First-principles data

1. Co substituting for Ni at the NiAl(110)/Ta-terminated WC-type TaN(0001) coincidence interface, one solute atom per 1.51 nm², with TaN strained 1.5% and -0.6% to fit a 13:20 surface-cell match at 16.1° rotation: RPBE (remark: the same calculation in r2SCAN missed its lab check; an idealized interface, with no sites tried inside the TaN; the conductor would break within itself first) Rice-Wang change in the work of separation per solute atom (negative if embrittling) (solute on the NiAl fracture surface) 0.05 eV
2. In-Ga-Zn oxide (amorphous, 3:1:1 metal atomic ratio), O atom (bonded to 2 In and 1 Zn; 3.08 Å from the defect) at an O vacancy with one H 2.8 Å away (charge -1; as H on metal; the missing O was bonded to 3 In and 1 Ga; the metals nearest to the vacant site are Ga at 1.4 Å, In at 2.0 Å, In at 2.5 Å, In at 3.6 Å and Ga at 3.9 Å): LAK on r2SCAN geometries (remark: such values missed their lab check; a learned potential made the glass; metals trap two of the electrons, and in HSE06 such forms are almost never as stable as charge +1) quadrupole coupling C_Q of ¹⁷O 4.45 MHz
3. decomposition of adsorbed SiF₂I₂ to adsorbed SiFI₂ and adsorbed F on silicon-terminated HfSi(210) (indexed with b < c < a): RPBE//rev-vdW-DF2 (remark: not checked against measurements; an adsorbate has partly split) reaction energy (each species adsorbed separately) -1.06 eV
4. gallium dangling bond back-bonded to three nitrogen atoms near the interface of Al$_{2}$O$_{3}$ with the (0001) surface of Al$_{0.25}$Ga$_{0.75}$N, 0.9 Å into the Al0.25Ga0.75N from interface 1, the Ga face, (0001), of Al0.25Ga0.75N against Al2O3, total charge 0, reaction: Ga-H + NH3 → Ga-NH2 + H2: HISS + transition-state theory with a kT/h prefactor (remark: one path at one site in one model; an end point may not be fully relaxed; the path dips below its start; not checked against measurements) log10 of the zero-point-corrected forward rate per second (at 125 °C) 6.5, log10 of the zero-point-corrected forward rate per second (at 400 °C) 9.4
5. the gas-phase protolysis SnCl2 + CH3CH2OH → Sn(CH3CH2O)Cl + HCl: r2SCAN-D4//ωB97X-D3(BJ) reaction enthalpy at 298 K 46.6 kJ/mol
6. amorphous InGaO_x (In/Ga = 3/1), In atom (bonded to 5 O; 3.56 Å from the defect) at interstitial H (charge +1; as a hydroxyl; nearest metals Ga at 2.5 Å, In at 2.5 Å, Ga at 2.7 Å, In at 2.7 Å and Ga at 3.0 Å): HSE06 on r2SCAN geometries (remark: such values missed their lab check, which had only other elements; a learned potential made the glass; includes a lasting rearrangement of the glass; the sign means little, as η is near 1) quadrupole coupling C_Q of ¹¹⁵In -204 MHz
7. a-SiO$_{2}$ terminated by OH at an areal density of 4.1 nm⁻², band of the Hf-N stretch of N bonded to two C and Hf (mixed with the rock of CH3 bonded to N; symmetric N-C stretch of CH3 bonded to N; the higher in wavenumber of 2 such; one mode per cell) at the reacting site before the step O-H* + O-Hf(C5H5)(NMe2)2* → (O)2Hf(C5H5)(NMe2)* + HNMe2 (earlier: HfCp(NMe2)3 binds at O-H and loses NMe2 as HNMe2), lateral cell size 1.5 nm²: r2SCAN+rVV10 (remark: such values missed their lab check in r2SCAN+rVV10; one small patch, and a learned potential made the glass) harmonic wavenumber 552 cm-1, harmonic wavenumber with D in place of H 488 cm-1
8. amorphous Ga-Zn oxide (Ga:Zn = 1:2), O atom (bonded to 2 Ga and 1 Zn; 3.31 Å from the defect) at interstitial H (charge +1; as a hydroxyl; nearest metals Ga at 2.5 Å, Zn at 2.6 Å, Zn at 2.7 Å, Ga at 2.8 Å and Zn at 3.0 Å): r2SCAN (remark: not checked against measurements; a learned potential made the glass; includes a lasting rearrangement of the glass; without the cell's charged background, about 0.2 eV higher per unit of positive charge; with the core hole its sign may differ) initial-state O 1s binding-energy shift (relative to its element's mean in the defect-free film) 0.12 eV, initial-state O 1s binding-energy shift (relative to the same atom without the defect) -0.02 eV
9. elementary step SiH$_{3}$CH$_{3}$* → SiH$_{2}$CH$_{3}$* + H* on CoSi(100) (Co/Si termination) precovered with 1.9 ethylcyclopentadienyl (EtCp) per nm², simulation cell of 1.56 nm² in the surface plane: harmonic transition-state theory on optB88-vdW//rev-vdW-DF2 (remark: the same calculation in rev-vdW-DF2 missed its lab check on clean surfaces' barriers; it may split as it lands) log10 of the forward rate constant in s⁻¹ (200 °C) 11.3, log10 of the forward rate constant in s⁻¹ (300 °C) 11.6, log10 of the forward rate constant in s⁻¹ (400 °C) 11.8
10. reaction dmap* + CH$_{3}$CH$_{2}$OH* → Hdmap* + CH$_{3}$CH$_{2}$O* on Cu(111), Hdmap: 1-dimethylamino-2-propanol, dmap: 1-dimethylamino-2-propoxide: RPBE//rev-vdW-DF2 activation barrier from the separately adsorbed reactants 0.20 eV
11. the aqueous cleavage of the Sn-O bond of Sn(OH)3-OSn(OH)3 (a cluster model of SnO2) by H3PO4, 1 further explicit water, etchant at 1 mol/L, a path on which the metal first binds the new group: ωB97M-V/C-PCM//B3LYP-D4 (remark: this method missed its lab check; in ωB97M-V/SMD it lies below a neighboring minimum, so is no barrier from that side; includes the metal's uptake of water; the metal may hold too few waters; forms with a further bridge, which can be much lower, were left out) Gibbs energy of the first transition state relative to the separated reactants (Sn-O forms, 25 °C) -42.3 kJ/mol, Gibbs energy of the third transition state relative to the separated reactants (Sn-O breaks, 25 °C) -22.3 kJ/mol
12. amorphous InGaZnO$_{4}$ generated with a cooling rate of 3 K/ps, Zn atom (bonded to 4 O; 3.27 Å from the defect) at an O vacancy holding one H (charge -1; as H on metal; the missing O was bonded to 2 In and 1 Zn; nearest metals In at 1.8 Å, In at 1.9 Å, Zn at 2.2 Å, Ga at 3.3 Å and Zn at 3.5 Å): LAK on r2SCAN geometries (remark: such values missed their lab check; a learned potential made the glass; it may ionize in a larger cell; metals trap two of the electrons, and in HSE06 such forms are almost never as stable as charge +1) quadrupole coupling C_Q of ⁶⁷Zn 28.7 MHz
13. In$_{2}$O$_{3}$ (cubic, Ia-3) with a substitutional Ge content of 4.8×10²⁰/cm³ (1.56% of In lattice sites), r2SCAN cell dimensions of the dopant-free crystal, periodic neutral dopants on 6-coordinate sites with O ligands, local point group -3, spin-orbit effects excluded: LAK on r2SCAN geometries (remark: the same calculation in HSE06 missed its lab check; another form is close in energy, and other methods may prefer it) calculated change in the band gap (undoped host with as many electrons in jellium) -0.002 eV, rise of the absorption edge (undoped host with as many electrons in jellium) 0.820 eV, optical effective mass (undoped host with as many electrons in jellium) 0.334 m_e, unscreened plasma energy (undoped host with as many electrons in jellium) 1.40 eV
14. surface obtained by adding 10.7 F atoms per nm² to bare Mo(110), recoil ejection of F from the surface, momentum imparted along the outward normal to the topmost atom, F, held to the surface by 2 F-Mo bonds, 0.84 nm² surface cell at 0 K: r2SCAN molecular dynamics (remark: this method missed its lab check on differences between elements' cohesive energies; from the kinematics of one elastic head-on hit from behind, so not a sputtering threshold) minimum He ion energy to give the threshold recoil 9.32 eV, minimum Ne ion energy to give the threshold recoil 5.37 eV, minimum Ar ion energy to give the threshold recoil 6.14 eV, minimum Kr ion energy to give the threshold recoil 8.90 eV, minimum Xe ion energy to give the threshold recoil 12.1 eV, minimum electron energy to give the threshold recoil 44.5 keV
15. added Ti atom in a-Pd$_{80}$Si$_{20}$, largest interstitial voids as initial sites, relaxed, arithmetic mean over sites: PBEsol on r2SCAN geometries (remark: not checked against measurements; a learned potential made the glass) solution energy (against bulk Ti) -1.25 eV
16. monoclinic ZrO2 (space group P21/c), Ta on Zr's site next to a vacancy of O, charge -1, on the O site with 4 Zr at 2.15 to 2.27 Å, atom: Zr with 6 O at 2.11 to 2.23 Å, 2.1 Å from the defect: PBEsol ΔSCF on r2SCAN geometries (remark: such values missed their lab check, which had only other elements; less sure, as charge may have moved towards the hole) core-level Zr 3d binding-energy shift (relative to the perfect crystal) -1.55 eV